At the rSCAN level, Mo₂Ru₃ in No. 164 (at 10 GPa) shows a density of states within about 0.2 eV of the Fermi level of 0.912 states/eV per atom.

According to TPSS, La₂ScFeO₆ in No. 123 has a density of states within about 0.2 eV of the Fermi level of 0.417 states/eV per atom and a spin polarisation near the Fermi level of -79.44 %.

According to rSCAN, a two-dimensional (2D) nanosheet of TiSSe has a density of states within about 0.2 eV of the Fermi level of 0.204 states/eV per atom.

According to PBEsol, a two-dimensional (2D) nanosheet of HfZrVSe₆ (+2% biaxial strain in its plane) has a density of states within about 0.2 eV of the Fermi level of 0.592 states/eV per atom, a spin polarisation near the Fermi level of 31.92 % and a largest spin moment on one atom of 1.744 μB.

According to PBE, In₂NAs in No. 160 (+1.6% biaxial strain in the (0001) plane, other dimensions held) has a density of states within about 0.2 eV of the Fermi level of 0.133 states/eV per atom, an energy relative to the unstrained cell of 4.709 meV/atom and a mean in-plane stress, positive in tension of 2.181 GPa.

At the revPBE level, SrHfP₂ in No. 166 (at 1.5 GPa) shows a density of states within about 0.2 eV of the Fermi level of 0.135 states/eV per atom.

According to LDA, TiTaNbC₃ in No. 156 (+2.25% biaxial strain in the (10-10) plane, other dimensions held) has a density of states within about 0.2 eV of the Fermi level of 0.334 states/eV per atom, an energy relative to the unstrained cell of 24.34 meV/atom and a mean in-plane stress, positive in tension of 15.72 GPa.

According to LDA, Ta₂Nb₄C₃ in No. 8 has a density of states within about 0.2 eV of the Fermi level of 0.380 states/eV per atom and an energy relative to the C2/m order with 50% unlike pairs of -0.284 meV/atom.

According to PBEsol, AgCo in P-6m2 has a density of states within about 0.2 eV of the Fermi level of 1.167 states/eV per atom, a mean Fermi velocity of 3.000 10⁵ m/s, a spin polarisation near the Fermi level of -73.59 % and a largest spin moment on one atom of 1.713 μB.

At the r2SCAN+rVV10 level, ScAs2S4I in P4/mmm (on the lattice of ScSb2S4I) shows a density of states within about 0.2 eV of the Fermi level of 0.567 states/eV per atom.

At the r2SCAN level, BaGa₂H₂ in No. 164 (+3% uniaxial strain along [0001]) shows a density of states within about 0.2 eV of the Fermi level of 0.053 states/eV per atom, an energy relative to the unstrained cell of 2.678 meV/atom and a uniaxial stress, positive in tension of 1.770 GPa.

According to r2SCAN, NbMo in Cmmm (+1.5% biaxial strain in the (100) plane) has a density of states within about 0.2 eV of the Fermi level of 0.656 states/eV per atom, a mean Fermi velocity of 7.305 10⁵ m/s, an energy relative to the unstrained cell of 9.386 meV/atom and a mean in-plane stress, positive in tension of 5.992 GPa.

At the PBEsol level, Mo₂Ti₃N₅ in No. 139 shows a density of states within about 0.2 eV of the Fermi level of 0.512 states/eV per atom.

At the r2SCAN+rVV10 level, hcp Y in P63/mmc (+1.5% uniaxial strain along [11-20]) shows a density of states within about 0.2 eV of the Fermi level of 1.843 states/eV per atom, a mean Fermi velocity of 2.840 10⁵ m/s, an energy relative to the unstrained cell of 1.445 meV/atom and a uniaxial stress, positive in tension of 0.959 GPa.

At the PBE level, Cd4SnS3Te2 in I4mm (at 1 GPa) shows a density of states within about 0.2 eV of the Fermi level of 0.168 states/eV per atom.

According to AM05, ZrMnGa₂ in No. 65 has a density of states within about 0.2 eV of the Fermi level of 0.618 states/eV per atom, a spin polarisation near the Fermi level of 1.79 % and a largest spin moment on one atom of 2.671 μB.

According to PBE, HgCuAs in No. 129 (at 1.5 GPa) has a density of states within about 0.2 eV of the Fermi level of 0.326 states/eV per atom.

According to r2SCAN, a two-dimensional (2D) nanosheet of NbWS₂Se₂ has a density of states within about 0.2 eV of the Fermi level of 0.442 states/eV per atom.

At the AM05 level, AgCu in No. 156 (-0.75% biaxial strain in the (11-20) plane) shows a density of states within about 0.2 eV of the Fermi level of 0.289 states/eV per atom and a mean Fermi velocity of 11.15 10⁵ m/s.

At the PBEsol level, Rh₂AuAg in No. 10 (on the lattice of Pt2AuAg) shows a density of states within about 0.2 eV of the Fermi level of 1.480 states/eV per atom, a mean Fermi velocity of 2.984 10⁵ m/s and a largest spin moment on one atom of 0.009 μB.

At the PBE level, Hf₂Au in No. 139 (+1.5% biaxial strain in the (001) plane, other dimensions held) shows a density of states within about 0.2 eV of the Fermi level of 0.388 states/eV per atom, a mean Fermi velocity of 4.540 10⁵ m/s, an energy relative to the unstrained cell of 7.884 meV/atom and a mean in-plane stress, positive in tension of 4.120 GPa.

According to WC, AlTaCSi in No. 160 (on the lattice of HfTaCSi) has a density of states within about 0.2 eV of the Fermi level of 0.335 states/eV per atom and a mean Fermi velocity of 5.705 10⁵ m/s.

At the PBE level, Co₂PtMn in No. 47 (remark: not the ground state) shows a density of states within about 0.2 eV of the Fermi level of 1.548 states/eV per atom, a mean Fermi velocity of 2.242 10⁵ m/s, a spin polarisation near the Fermi level of 2.92 % and a largest spin moment on one atom of 1.553 μB.

According to r2SCAN, TiTaAl₄ in No. 38 (-1% uniaxial strain along [010]) has a density of states within about 0.2 eV of the Fermi level of 0.380 states/eV per atom.

According to r2SCAN, AlInMnNi in P4/mmm has a density of states within about 0.2 eV of the Fermi level of 0.451 states/eV per atom, a spin polarisation near the Fermi level of -6.48 % and a largest spin moment on one atom of 3.370 μB.

At the TPSS level, LuSr₂VO₆ in No. 123 shows a density of states within about 0.2 eV of the Fermi level of 0.176 states/eV per atom.

At the GFN1-xTB (tight binding) level, 1T-NbSe2 in P-3m1 (-1.5% biaxial strain in the (0001) plane) shows a density of states within about 0.2 eV of the Fermi level of 1.170 states/eV per atom, a mean Fermi velocity of 2.237 10⁵ m/s, an energy relative to the unstrained cell of 1.888 meV/atom and a mean in-plane stress, positive in tension of -1.411 GPa.

According to PBEsol+D3(BJ), AuAsPF in No. 156 has a density of states within about 0.2 eV of the Fermi level of 0.599 states/eV per atom and a mean Fermi velocity of 3.693 10⁵ m/s.

At the r2SCAN level, TiMoRe2 in Fm-3m shows a density of states within about 0.2 eV of the Fermi level of 0.318 states/eV per atom and a mean Fermi velocity of 4.337 10⁵ m/s.

At the AM05+U level, MgCu₂VO₄ in No. 187 (-0.5% biaxial strain in the (0001) plane) (remark: doubtful) shows a density of states within about 0.2 eV of the Fermi level of 0.108 states/eV per atom.

According to LDA, Zr₄C₃ in No. 166 (on the lattice of Nb4C3) has a density of states within about 0.2 eV of the Fermi level of 0.361 states/eV per atom.

According to r2SCAN, NbO2 in P42/mnm (on the lattice of VO2) has a density of states within about 0.2 eV of the Fermi level of 0.467 states/eV per atom.